First-principles data

SG4 predicts that TiTaWMo in Cmm2 has a V/N of 16.1 Å^3/atom.

PET-OMat-S (machine-learned potential) predicts that SnGe₅C₂ in Cmm2 (at a pressure of 2 GPa) has a V/N of 18.2 Å^3/atom.